DFT results

With r²SCAN, we obtain for cubic BiAuAg (space group F-43m) a per-atom electron population of the occupied Bi(6p) states of 3.5 and a DOS-weighted average of E − E_F over occupied Bi 6p states of -3.21 eV. With r²SCAN, we obtain for Ni6RuPt5 (space group Immm) a per-atom electron population of the occupied Ni(3d) states of 8.7, a DOS-weighted average of E − E_F over occupied Ni 3d states of -2.08 eV, a per-atom electron population of the occupied Ru(4d) states of 7.3, a DOS-weighted average of E − E_F over occupied Ru 4d states of -2.85 eV, a per-atom electron population of the occupied Pt(5d) states of 9.0 and a DOS-weighted average of E − E_F over occupied Pt 5d states of -3.70 eV. With r²SCAN, we obtain for orthorhombic In₅Ni₃Zr₂ (space group Cmc2₁) a per-atom electron population of the occupied In(5p) states of 2.3 and a DOS-weighted average of E − E_F over occupied In 5p states of -3.27 eV. Calculations on monoclinic PbCs₂S₂ (space group P2₁/c) with r2SCAN+rVV10 yield a per-atom electron population of the occupied Cs(5p) states of 5.9, a centre of gravity of the occupied Cs 5p states with respect to the top of the valence band of -8.48 eV, a per-atom electron population of the occupied Pb(6s) states of 1.8, a centre of gravity of the occupied Pb 6s states with respect to the top of the valence band of -7.24 eV, a per-atom electron population of the occupied Pb(6p) states of 1.9 and a per-atom electron population of the occupied S(3p) states of 5.0. Calculations on AgMn2InS4 (space group I-42m) with r²SCAN yield a per-atom electron population of the occupied Ag(4d) states of 9.8, a centre of gravity of the occupied Ag 4d states with respect to the top of the valence band of -2.74 eV, a per-atom electron population of the occupied Mn(3d) states of 5.3, a centre of gravity of the occupied Mn 3d states with respect to the top of the valence band of -2.28 eV, a per-atom electron population of the occupied In(5s) states of 0.9 and a centre of gravity of the occupied In 5s states with respect to the top of the valence band of -6.80 eV. With r²SCAN, we obtain for tetragonal Y₄CSe₃ (space group I4/mmm) a per-atom electron population of the occupied Y(4d) states of 2.0, a per-atom electron population of the occupied C(2p) states of 3.4, a DOS-weighted average of E − E_F over occupied C 2p states of -2.22 eV, a per-atom electron population of the occupied Se(4p) states of 4.6 and a DOS-weighted average of E − E_F over occupied Se 4p states of -5.07 eV. With r²SCAN, we obtain for monoclinic La₂C₂Te (space group C2/c) a per-atom electron population of the occupied Te(5s) states of 1.6, a DOS-weighted average of E − E_F over occupied Te 5s states of -11.36 eV, a per-atom electron population of the occupied Te(5p) states of 4.5 and a DOS-weighted average of E − E_F over occupied Te 5p states of -2.96 eV. Calculations on CePdBi (space group F-43m) with r2SCAN+rVV10 yield a per-atom electron population of the occupied Bi(6s) states of 1.6, a centre of gravity of the occupied Bi 6s states with respect to the top of the valence band of -10.96 eV, a per-atom electron population of the occupied Bi(6p) states of 3.6 and a centre of gravity of the occupied Bi 6p states with respect to the top of the valence band of -2.45 eV. With r²SCAN, we obtain for orthorhombic Ta₂K₂O₃F₆ (space group Pnma) a per-atom electron population of the occupied K(3p) states of 6.0, a centre of gravity of the occupied K 3p states with respect to the top of the valence band of -10.34 eV, a per-atom electron population of the occupied Ta(5d) states of 2.2, a centre of gravity of the occupied Ta 5d states with respect to the top of the valence band of -3.65 eV, a per-atom electron population of the occupied O(2p) states of 4.9 and a centre of gravity of the occupied O 2p states with respect to the top of the valence band of -1.92 eV. With r2SCAN+rVV10, we obtain for monoclinic NpMgAc₂S₆ (space group P2₁/c) a per-atom electron population of the occupied S(3p) states of 4.7 and a centre of gravity of the occupied S 3p states with respect to the top of the valence band of -2.10 eV. Calculations on triclinic C₆H₇K₂NO₉S (space group P-1) with r2SCAN+rVV10 yield a per-atom electron population of the occupied N(2p) states of 1.9, a centre of gravity of the occupied N 2p states with respect to the top of the valence band of -8.08 eV, a per-atom electron population of the occupied H(1s) states of 0.5, a centre of gravity of the occupied H 1s states with respect to the top of the valence band of -6.51 eV, a per-atom electron population of the occupied S(3p) states of 1.3 and a centre of gravity of the occupied S 3p states with respect to the top of the valence band of -7.12 eV. Calculations on La5Ag2Si2 (space group Cmce) with r²SCAN yield a per-atom electron population of the occupied Si(3p) states of 2.9 and a DOS-weighted average of E − E_F over occupied Si 3p states of -2.05 eV. With r2SCAN+U+rVV10, we obtain for monoclinic Ni(NH₃)₂C₂O₄ (space group C2/c) a per-atom electron population of the occupied Ni(3d) states of 8.2, a centre of gravity of the occupied Ni 3d states with respect to the top of the valence band of -2.31 eV, a per-atom electron population of the occupied C(2p) states of 1.9, a centre of gravity of the occupied C 2p states with respect to the top of the valence band of -7.01 eV, a per-atom electron population of the occupied O(2p) states of 4.7 and a centre of gravity of the occupied O 2p states with respect to the top of the valence band of -4.03 eV. With r²SCAN, we obtain for Ti2RhPd (space group P4/mmm) a per-atom electron population of the occupied Ti(3d) states of 2.8, a DOS-weighted average of E − E_F over occupied Ti 3d states of -2.06 eV, a per-atom electron population of the occupied Rh(4d) states of 8.3, a DOS-weighted average of E − E_F over occupied Rh 4d states of -3.33 eV, a per-atom electron population of the occupied Pd(4d) states of 9.2 and a DOS-weighted average of E − E_F over occupied Pd 4d states of -3.80 eV. With r2SCAN+rVV10, we obtain for orthorhombic MnCa₂BaSe₄ (space group Cmcm) a per-atom electron population of the occupied Ba(5p) states of 6.0, a centre of gravity of the occupied Ba 5p states with respect to the top of the valence band of -12.65 eV, a per-atom electron population of the occupied Mn(3d) states of 5.4, a centre of gravity of the occupied Mn 3d states with respect to the top of the valence band of -2.57 eV, a per-atom electron population of the occupied Se(4p) states of 5.3 and a centre of gravity of the occupied Se 4p states with respect to the top of the valence band of -1.82 eV. With r²SCAN, we obtain for orthorhombic Pt₅Rh₂Fe (space group Fmmm) a per-atom electron population of the occupied Fe(3d) states of 6.4, a DOS-weighted average of E − E_F over occupied Fe 3d states of -3.77 eV, a per-atom electron population of the occupied Rh(4d) states of 8.2, a DOS-weighted average of E − E_F over occupied Rh 4d states of -2.67 eV, a per-atom electron population of the occupied Pt(5d) states of 8.9 and a DOS-weighted average of E − E_F over occupied Pt 5d states of -3.62 eV. Calculations on rhombohedral WNb₂Te₄Se₂ (space group R3m) with r2SCAN+rVV10 yield a per-atom electron population of the occupied Nb(4d) states of 4.3, a DOS-weighted average of E − E_F over occupied Nb 4d states of -2.22 eV, a per-atom electron population of the occupied W(5d) states of 4.9, a DOS-weighted average of E − E_F over occupied W 5d states of -3.20 eV, a per-atom electron population of the occupied Te(5s) states of 1.8 and a DOS-weighted average of E − E_F over occupied Te 5s states of -11.08 eV. Calculations on orthorhombic Al₄CoFeY₂ (space group Amm2) with r²SCAN yield a per-atom electron population of the occupied Y(4d) states of 2.1, a DOS-weighted average of E − E_F over occupied Y 4d states of -2.12 eV, a per-atom electron population of the occupied Fe(3d) states of 6.8, a DOS-weighted average of E − E_F over occupied Fe 3d states of -2.28 eV, a per-atom electron population of the occupied Co(3d) states of 8.0 and a DOS-weighted average of E − E_F over occupied Co 3d states of -1.42 eV. With r²SCAN, we obtain for Hf3NbZn8 (space group P3m1) a per-atom electron population of the occupied Hf(5d) states of 3.6, a DOS-weighted average of E − E_F over occupied Hf 5d states of -1.82 eV, a per-atom electron population of the occupied Nb(4d) states of 4.8, a DOS-weighted average of E − E_F over occupied Nb 4d states of -1.60 eV, a per-atom electron population of the occupied Zn(3d) states of 9.9 and a DOS-weighted average of E − E_F over occupied Zn 3d states of -7.43 eV. With r²SCAN, we obtain for tetragonal CoMg₂Sc (space group P4mm) a per-atom electron population of the occupied Sc(3d) states of 2.1, a DOS-weighted average of E − E_F over occupied Sc 3d states of -1.47 eV, a per-atom electron population of the occupied Co(3d) states of 8.0 and a DOS-weighted average of E − E_F over occupied Co 3d states of -1.80 eV. With r2SCAN+rVV10, we obtain for monoclinic NpPd₂K₂Se₄ (space group C2/m) a per-atom electron population of the occupied K(3p) states of 6.0, a DOS-weighted average of E − E_F over occupied K 3p states of -14.18 eV, a per-atom electron population of the occupied Pd(4d) states of 9.2, a DOS-weighted average of E − E_F over occupied Pd 4d states of -2.56 eV, a per-atom electron population of the occupied Np(6d) states of 2.4 and a per-atom electron population of the occupied Np(5f) states of 4.0. Calculations on tetragonal ZnCeSbO (space group P4/nmm) with r²SCAN yield a per-atom electron population of the occupied Sb(5s) states of 1.7, a DOS-weighted average of E − E_F over occupied Sb 5s states of -9.87 eV, a per-atom electron population of the occupied Sb(5p) states of 4.3, a DOS-weighted average of E − E_F over occupied Sb 5p states of -3.05 eV, a per-atom electron population of the occupied O(2p) states of 4.7 and a DOS-weighted average of E − E_F over occupied O 2p states of -4.84 eV. Calculations on cubic Ga₁₂AuLa₄ (space group Im-3m) with r²SCAN yield a per-atom electron population of the occupied La(5d) states of 2.4, a DOS-weighted average of E − E_F over occupied La 5d states of -2.55 eV, a per-atom electron population of the occupied La(4f) states of 0.2, a DOS-weighted average of E − E_F over occupied La 4f states of -1.46 eV, a per-atom electron population of the occupied Au(5d) states of 9.5 and a DOS-weighted average of E − E_F over occupied Au 5d states of -5.03 eV. With r²SCAN, we obtain for orthorhombic GaAuAg₂ (space group Pnma) a per-atom electron population of the occupied Ga(4p) states of 2.4 and a DOS-weighted average of E − E_F over occupied Ga 4p states of -3.71 eV. Calculations on cubic Fe₃Ti (space group Fm-3m) with r²SCAN yield a per-atom electron population of the occupied Ti(3d) states of 3.0, a DOS-weighted average of E − E_F over occupied Ti 3d states of -2.08 eV, a per-atom electron population of the occupied Fe(3d) states of 6.8 and a DOS-weighted average of E − E_F over occupied Fe 3d states of -2.27 eV. With r2SCAN+rVV10, we obtain for triclinic C₁₈H₂₂N₂O₄ (space group P-1) a per-atom electron population of the occupied C(2p) states of 2.8, a centre of gravity of the occupied C 2p states with respect to the top of the valence band of -4.33 eV, a per-atom electron population of the occupied H(1s) states of 0.7, a centre of gravity of the occupied H 1s states with respect to the top of the valence band of -4.90 eV, a per-atom electron population of the occupied O(2p) states of 4.7 and a centre of gravity of the occupied O 2p states with respect to the top of the valence band of -2.99 eV. Calculations on rhombohedral AlPtSr₂ (space group R3m) with r2SCAN+rVV10 yield a per-atom electron population of the occupied Pt(5d) states of 9.3, a DOS-weighted average of E − E_F over occupied Pt 5d states of -3.57 eV, a per-atom electron population of the occupied Al(3p) states of 2.5 and a DOS-weighted average of E − E_F over occupied Al 3p states of -2.59 eV. Calculations on tetragonal PtPdRhMo (space group P4mm) with r²SCAN yield a per-atom electron population of the occupied Pt(5d) states of 8.9 and a DOS-weighted average of E − E_F over occupied Pt 5d states of -3.87 eV. With r2SCAN+U, we obtain for rhombohedral Al₂VO₇B₂ (space group R32) a per-atom electron population of the occupied O(2p) states of 5.1 and a centre of gravity of the occupied O 2p states with respect to the top of the valence band of -5.63 eV. With r²SCAN, we obtain for rhombohedral Al₁₂Ir₆Ca (space group R-3m) a per-atom electron population of the occupied Ir(5d) states of 8.3, a DOS-weighted average of E − E_F over occupied Ir 5d states of -2.97 eV, a per-atom electron population of the occupied Al(3p) states of 2.1 and a DOS-weighted average of E − E_F over occupied Al 3p states of -3.71 eV. Calculations on orthorhombic Al₅ZnHf₂ (space group Pbam) with r²SCAN yield a per-atom electron population of the occupied Hf(5d) states of 3.7, a DOS-weighted average of E − E_F over occupied Hf 5d states of -2.84 eV, a per-atom electron population of the occupied Zn(3d) states of 9.9, a DOS-weighted average of E − E_F over occupied Zn 3d states of -8.00 eV, a per-atom electron population of the occupied Al(3p) states of 2.2 and a DOS-weighted average of E − E_F over occupied Al 3p states of -4.17 eV. Calculations on triclinic Mo₃Fe₂NaO₁₂ (space group P-1) with r2SCAN+U yield a per-atom electron population of the occupied Fe(3d) states of 5.8, a centre of gravity of the occupied Fe 3d states with respect to the top of the valence band of -5.47 eV, a per-atom electron population of the occupied Mo(4d) states of 3.4, a centre of gravity of the occupied Mo 4d states with respect to the top of the valence band of -5.78 eV, a per-atom electron population of the occupied O(2p) states of 4.8 and a centre of gravity of the occupied O 2p states with respect to the top of the valence band of -4.25 eV.